Within ωB97X-D3(BJ), gaseous Al(dmae) (name: (2-dimethylaminoethoxo)aluminium) is found to have a zero-point energy of 3.978 eV. The reaction P-O + NH3 → P-NH2 + H-O of one molecule with one P-O bond in Si32P4O74 supercell representing PSG with Si/P = 8 (one site chosen for a low-lying TS, d(P–O) = 1.59 Å, ∠P–O–P = 132°, 4 O on the attacked P, 2 P on the leaving O) was studied in transition-state theory on r2SCAN+rVV10 (remark: not checked against measurements; the glass is a bond-switching model; the highest of 2 saddles; rough, as the saddle's unstable mode wasn't resolved; a higher saddle may lie on the way; no tunnelling or back reaction), where its log10 of the prefactor in s⁻¹ (including the zero-point term, 900 °C) equals 11.2. Within transition-state theory on rev-vdW-DF2//r2SCAN+rVV10, the reaction MoO2Cl2 → MoO2Cl* + Cl* at a full inhibitor layer of 1,2,4-triazole (bound by triazole → C2H3N3*; 2.6 per nm²), less one molecule per cell, on Mo(110) (clean surface) (at a gas pressure of 10 Pa, in a 1.54 nm² simulation cell) (remark: not checked against measurements; an upper limit; with estimated vibrations) is found to have a log10 of the reaction probability per collision (400 °C) of 0.0. Within DFT-HSE06, an O vacancy with added N near the interface of amorphous HfO2 on amorphous InGa3Zn2O8 (6.3 Å into the amorphous InGa3Zn2O8 from interface 1) (remark: one site in one model; this method missed its lab check) is found to have an isotropic N-14 hyperfine coupling of the atom with the most spin (charge state 0) of 33.3 MHz. the aqueous equilibrium [Au(H2O)4]³⁺ + C5H7O2⁻ ⇌ [Au(C5H7O2)(H2O)3]²⁺ + H2O (ligand, in any protonation state: acetylacetonate) was studied in ωB97M-V/C-PCM//B3LYP-D4 with no outer waters (remark: the same calculation in ωB97M-V/SMD missed its lab check; a structure keeps a stray imaginary mode), where its log10 of the binding constant at 25 °C equals 64.5. A nearest-neighbor C_Si–H_i pair in beta-silicon nitride (space group P63/m) (charge 0, spin 1/2, about Cs symmetry, nucleus: C with 3 N at 1.44 to 1.47 Å, part of the defect and with the most spin) was studied in DFT-HSE06 (remark: this charge is never the stable one), where its principal ¹³C hyperfine value (smallest in size) equals 173 MHz, its principal ¹³C hyperfine value (middle in size) equals 175 MHz, its principal ¹³C hyperfine value (largest in size) equals 386 MHz and its core-polarization part of the isotropic ¹³C hyperfine coupling equals -81.6 MHz. the Br-loss channel forming SiFCl2⁻ in DEA to gaseous SiFCl2Br was studied in CCSD(T)//ωB97X-D3(BJ) (remark: not checked against measurements), where its thermochemical threshold energy at 0 K equals 1.24 eV. an isolated pair of neutral Ti atoms (lowest electronic state found, head-on collision, by centre-of-mass energy) was studied in scalar-relativistic PBE0 (remark: not checked against measurements), where its distance of closest approach (at 1000 eV) equals 0.4895 Å and its distance of closest approach (at 3000 eV) equals 0.328 Å. The etch step *Al + *OH + HF(g) + HF(g) → *Al-F + HF(g) + H2O(g) (HF turning OH into H2O, with a second HF as the proton's relay) on amorphous Al2O3 with 7.2 OH per nm² (1.11 nm² cell) was studied in HSE06-D3(BJ)//r2SCAN+rVV10 (remark: not checked against measurements; one patch of a glass that a learned potential made; the surface is metastable, as it has a lower form), where its reaction energy (from the separated reactants to the separated products) equals -0.62 eV, its reaction energy (from the separated reactants to the separated products, at the best site found) equals -0.68 eV, its reaction energy (from the separated reactants to the adsorbed products, before desorption) equals -1.59 eV and its desorption energy of both gaseous products equals 0.97 eV. Within DFT-r2SCAN, an O atom (bonded to 1 In, 2 Ga and 1 Zn; 2.94 Å from the defect) at an O vacancy holding one H (charge -1; as H on metal; the missing O was bonded to 2 In, 1 Ga and 1 Zn; nearest metals Zn at 1.9 Å, Ga at 2.0 Å, In at 2.1 Å, In at 2.4 Å and Ga at 3.4 Å) in amorphous multicomponent oxide with In, Ga and Zn cations in a mole ratio of 3:1:2 (remark: such values missed their lab check; a learned potential made the glass; it may ionize in a larger cell; metals trap two of the electrons, and in HSE06 such forms are almost never as stable as charge +1) is found to have a quadrupole coupling C_Q of ¹⁷O of 2.56 MHz and a field-gradient asymmetry η of 0.76. Within DFT-PBEsol, La/Gd co-doped ZrO2 (6.25/6.25 cat.%, antipolar o-phase, Pbca) with 3.12% of its O sites vacant for charge balance (fully relaxed, single Zr28La2Gd2O62 SQS) (remark: not checked against measurements) is found to have a shortest edge of the pseudocubic cell of 5.130 Å, a middle edge of the pseudocubic cell of 5.144 Å and a longest edge of the pseudocubic cell of 5.255 Å. Sn(NMe2)4 adsorbed on hydroxylated bixbyite Y2O3(111), with 3.1 bridging OH per nm² (non-dissociative adsorption, θ = 0.52 nm⁻²) was studied in RPBE-D3//r2SCAN+rVV10 (remark: not checked against measurements), where its adsorption energy (negative if bound) equals -1.80 eV. Within binary-encounter-Bethe (BEB) theory on Hartree-Fock orbitals with an ωB97M-V threshold, gaseous WH3 (name: tungsten trihydride) (remark: not checked against measurements; Hartree-Fock's electronic state may differ from DFT's) is found to have a total electron-impact ionization cross section at 10 eV of 0.123 Å², a total electron-impact ionization cross section at 12 eV of 0.451 Å², a total electron-impact ionization cross section at 15 eV of 1.74 Å², a total electron-impact ionization cross section at 20 eV of 3.65 Å², a total electron-impact ionization cross section at 30 eV of 5.75 Å² and a total electron-impact ionization cross section at 50 eV of 6.95 Å². C2H4* → 2 CH2* on Ru(10-15) was studied in rev-vdW-DF2 (remark: this method missed its lab check), where its activation barrier from the adsorbed reactant equals 1.09 eV and its energy of the transition state relative to the gas-phase reactant equals -0.69 eV. Within PBE0-D3(BJ)//ωB97X-D3(BJ), the appearance of O⁺ from gaseous N2O under electron impact (co-products: N2 + 2 e⁻) (parent molecule: nitrous oxide) is found to have a thermochemical threshold energy at 0 K of 15.85 eV. Within rev-vdW-DF2, the reaction WOI* → WI* + O* on Si-terminated tetragonal WSi2(112) (remark: the saddle has no imaginary mode on a rigid slab; the barrier may be too low, as DFT didn't follow the whole path) is found to have a W-O distance in the transition state (breaking bond) of 3.28 Å, a net Bader charge on the adsorbate in the transition state of -1.43 e and a zero-point correction to the forward barrier of -0.02 eV. CH3N(CH3)CH2CH* dissociation to N(CH3)2* + CH2CH* on CoSi2(111)-Si was studied in r2SCAN+rVV10//rev-vdW-DF2 (remark: the same calculation in rev-vdW-DF2 missed its lab check; no saddle was found on the path), where its energy of the proposed path's top above the adsorbed reactant equals 0.94 eV. Within ωB97X-D3(BJ), gaseous Sn(CH2Ph)Cl3⁺ (doublet, cation of: (benzyl)trichlorotin) is found to have a Sn-C distance (center to ligand) of 2.219 Å, a shortest Sn-Cl distance (center to ligand) of 2.259 Å, a longest Sn-Cl distance (center to ligand) of 2.269 Å, a C-Sn-Cl angle of 106 degrees, a smallest Cl-Sn-Cl angle of 112 degrees and a largest Cl-Sn-Cl angle of 113 degrees. The reaction HfCp(NMe2)3 → Hf(C5H5)(NMe2)2* + NMe2* (dissociative adsorption) on bare monoclinic HfO2(-111) (1.31 nm² cell) was studied in r2SCAN+rVV10 (remark: a more strongly bound state lies off this path; the saddle covers only a later part of the step; the saddle may be that of another motion), where its zero-point correction to the activation barrier (from the adsorbed state) equals -0.04 eV. A Zn atom (bonded to 4 O at 1.92 to 2.01 Å) in amorphous InGaZnO4 (quenched structure 3, no defects) was studied in r2SCAN with semicore states (remark: such values missed their lab check; a learned potential made the glass), where its quadrupole coupling C_Q of ⁶⁷Zn equals 29.7 MHz. Within DFT-PBEsol, the Zn_Ti defect in rock-salt titanium nitride (remark: not checked against measurements) is found to have an isotropic principal value of the elastic dipole (positive if it expands the crystal) of 1.8 eV. the gas-phase reaction Mo(MeCp)(CO)(NO) + HOSiH2OSiH2OH → MoH(OSiH2OSiH2OH)(MeCp)(CO)(NO) (second reactant: a molecular model of a pair of neighbouring silanols; surface modeled: silica) was studied in ωB97M-V//ωB97X-D3(BJ) (remark: not checked against measurements), where its reaction enthalpy at 298 K equals -135.3 kJ/mol, its Gibbs energy of reaction at 100 °C and 1 bar equals -55.1 kJ/mol, its Gibbs energy of reaction at 200 °C and 1 bar equals -32.9 kJ/mol, its Gibbs energy of reaction at 300 °C and 1 bar equals -10.7 kJ/mol and its Gibbs energy of reaction at 400 °C and 1 bar equals 11.4 kJ/mol. An ordered monolayer of the phosphonic acid C12H24F3O3P (R-PO(OH)2 → RPO3H* + H*, R = 12,12,12-trifluorododecyl, H* on a surface anion) on bare Cu2O(111) (2.15 molecules per nm², 2 per cell) was studied in BEEF-vdW on rev-vdW-DF2 geometries (remark: this kind of calculation missed its lab check; such changes were mostly too negative; a non-stoichiometric surface may be more stable; a proton has passed between the heads, so the equation gives their average form; includes a rearrangement of the surface), where its change in work function on coating (the step in the vacuum level, with no band bending) equals -0.10 eV. Within DFT-r2SCAN, a vacancy of N next to interstitial H in wurtzite AlN (space group P63mc) (charge +2, C3v symmetry, atom: the defect's H, with 3 Al as neighbours) (remark: the H fills the vacancy) is found to have an on-site force constant (stiffest axis, with all other atoms held) of 3.13 eV/Å², an on-site force constant (middle axis, with all other atoms held) of 3.10 eV/Å², an on-site force constant (softest axis, with all other atoms held) of 2.69 eV/Å² and a harmonic zero-point energy with H less that with D of 48 meV. Within rev-vdW-DF2, NHNH* dissociation to NHN* + H* at the (111) surface of iridium is found to have a N-H distance in the transition state (breaking bond) of 1.34 Å, a magnitude of the transition state's imaginary frequency (rigid slab) of 1093 cm-1, a net Bader charge on the adsorbate in the transition state of -0.31 e and a zero-point correction to the forward barrier of -0.18 eV. Within HISS, N_O-H complex near the a-HfO2/a-InGaZn4O7 interface (a-InGaZn4O7 side of interface 1, d = 2.7 Å) (remark: one site in one model; not checked against measurements) is found to have a binding energy (positive if bound) relative to a free H atom (charge 0 before and after) of 4.26 eV and a binding energy (positive if bound) relative to a free H atom (Fermi level at the CBM of amorphous InGaZn4O7) of 3.46 eV. Within DFT-r2SCAN, an O atom (bonded to 1 In, 1 Ga and 1 Zn; 2.99 Å from the defect) at an O vacancy holding one H (charge +1; as H on metal; the missing O was bonded to 1 In, 1 Ga and 1 Zn; nearest metals Zn at 1.7 Å, In at 2.1 Å, Ga at 2.5 Å, Ga at 3.0 Å and Zn at 3.6 Å) in amorphous multicomponent oxide with In, Ga and Zn cations in a mole ratio of 2:1:1 (remark: such values missed their lab check; a learned potential made the glass; includes a lasting rearrangement of the glass) is found to have a quadrupole coupling C_Q of ¹⁷O of 4.01 MHz and a field-gradient asymmetry η of 0.18. the gas-phase ion-pair formation e⁻ + CoOBr2 → CoBr2⁺ + O⁻ + e⁻ was studied in PBE0-D3(BJ)//ωB97X-D3(BJ) (remark: not checked against measurements; a ground state's spin is unsure), where its thermochemical threshold energy at 0 K equals 10.35 eV. a free-standing (110) slab of monoclinic (P21/c) ZrO2 with 8 cation layers (each face with 1 extra O in peroxide form per 39 Å² surface cell) was studied in LDA on r2SCAN+rVV10 geometries (remark: not checked against measurements), where its surface energy (mean of both faces, relative to the crystal and free O2 at 0 K) equals 1.48 J/m2, its energy relative to the bulk monoclinic (P21/c) phase and free O2 at 0 K equals 446.3 meV per cation, its energy change from the bare film (per O added as a peroxide, taking up O2, negative if favorable) equals -0.190 eV and its magnitude of the difference between its faces' vacuum levels equals 0.00 eV. Within HSE06 on r2SCAN geometries, an O atom (bonded to 1 Ga and 2 Zn at 1.87 to 1.93 Å) in amorphous Ga-Zn-O with Ga:Zn = 2:1 (quenched structure 2, no defects) (remark: such values missed their lab check; a learned potential made the glass) is found to have a quadrupole coupling C_Q of ¹⁷O of 4.88 MHz. cyclo[CH(SiCl)CHCHCHCH]* + * → cyclo[CH(Si)CHCHCHCH]* + Cl* on NiSi(111) (Ni/Si-terminated) was studied in rev-vdW-DF2 (remark: this method missed its lab check), where its activation barrier from the adsorbed reactant equals 0.41 eV. Within r2SCAN+rVV10, the reaction O-[C4H12NSi]* + MoCp2H2 → O-MoH(C5H5)2* + [C4H12NSi]H (MoCp2H2 = bis(cyclopentadienyl)dihydridomolybdenum) at a full inhibitor layer of bis(dimethylamino)dimethylsilane (bound by SiMe2(NMe2)2 + H* → SiC4H12N* + C2H7N; 2.1 per nm²), less one molecule per cell, on amorphous SiO2 with 4.1×10¹⁴ OH/cm² (1.45 nm² supercell) (remark: not checked against measurements; one patch of a glass that a learned potential made; the reference layer relaxed to a lower form; the slab has a lower form) is found to have a reaction energy (from the separated reactants to the adsorbed products) of 0.79 eV and a reaction energy (from the separated reactants to the separated products) of 1.41 eV.